HfCl4 adsorbed on a full inhibitor layer of aniline (bound by aniline → C6H6N* + ½ H2; 2.4 per nm²), less one molecule per cell, on bare Ta(110) surface (slab cell with a surface area of 1.23 nm²) was studied in r2SCAN+rVV10, where its nearest-neighbor distance from the molecule's Cl to surface Ta equals 2.54 Å, its nearest-neighbor distance from the molecule's Hf to surface Ta equals 2.75 Å, its vertical position of the precursor's Hf atom relative to the topmost non-hydrogen atom of the unperturbed layer, positive above equals 0.0 Å and its Bader charge of the adsorbate equals -1.22 e.

MoCl5 adsorbed on a full inhibitor layer of bis(dimethylamino)dimethylsilane (bound by SiMe2(NMe2)2 → SiC4H12N* + C2H6N*; 1.3 per nm²), less one molecule per cell, on distorted bare cubic TaN(100) surface (slab cell with a surface area of 1.54 nm²) was studied in r2SCAN+rVV10 (remark: the ideal slab's distortion is peculiar to this cell), where its nearest-neighbor distance from the molecule's Cl to surface Ta equals 2.41 Å, its vertical position of the precursor's Mo atom relative to the topmost non-hydrogen atom of the unperturbed layer, positive above equals -1.5 Å and its Bader charge of the adsorbate equals -1.80 e.